Computed values

r²SCAN+U+rVV10 gives the thallium nickel manganese chloride Tl2NiMnCl6 (#123) an enthalpy of formation of -1.26 eV/atom. DFT-r2SCAN gives γ-Ga an enthalpy of formation of 0.08 eV/atom. DFT-HSE06 gives matlockite-type SrBrF (P4/nmm) an enthalpy of formation of -3.24 eV/atom. DFT-PBEsol predicts that KTiF5 (I212121) has an enthalpy of formation of -3.33 eV/atom.